Simulation summary

- zinc-blende gallium arsenide (space group F4̄3m), substitutional gold impurity at the gallium site (Au_Ga), charge +1, spin 3/2, about C3v symmetry, nucleus: As with 4 Ga at 2.45 to 2.46 Å, 6.21 Å from the atom with the most spin, mean of 3 alike: PBEsol on HSE06 geometries (remark: the ground state is unsure; not a gapped ground state in this method; rough, as it's sensitive to the k-mesh) quadrupole coupling eQVzz/h of ⁷⁵As 16.4 MHz